Simulation summary

[r2SCAN-D4/SMD//B3LYP-D4 with no outer waters] aqueous conversion of [Co(H3SiO4)(OH)(H2O)4]⁺ (octahedral, singlet, ligand bound by 1 O, protonated at O ×3) to [Co(H3SiO4)(OH)(H2O)3]⁺ (trigonal bipyramidal, quintet, ligand bound by 1 O, protonated at O ×3), balanced by liquid water; ligand, in any protonation state: silicate (remark: not checked against measurements): standard Gibbs energy difference (products − reactants) at 25 °C = 6.1 kJ/mol
[ωB97M-V/SMD//B3LYP-D4 with no outer waters] aqueous conversion of [TiF3(OH)(H2O)2]⁻ (octahedral, doublet) to [TiF3(OH)(H2O)]⁻ (trigonal bipyramidal, doublet), balancing H2O in the liquid state (remark: not checked against measurements): standard Gibbs energy difference (products − reactants) at 25 °C = 7.5 kJ/mol